Simulation summary

compound  space group  system  method  surface energy γ [J/m2]
CaBe2Al2N4  P4/m  (110) surface  DFT-r2SCAN  1.48